compound & case & method & remark & isotropic hyperfine constant a(²⁹Si) [MHz] & A$_{dip}$(²⁹Si) (A∥ = A$_{iso}$ + 2A_dip) [MHz] \\
\hline
diamond cubic silicon & substitutional Cd impurity (CdSi), charge 0, spin 1, about C3v symmetry, nucleus: Si with 3 Si at 2.33 Å and 1 Cd at 2.47 Å, 4.18 Å from the atom with the most spin & r²SCAN on HSE06 geometries & the ground state is unsure; rough, as it's sensitive to the k-mesh; the isotropic part lacks core polarization & 7.59 & 0.85 \\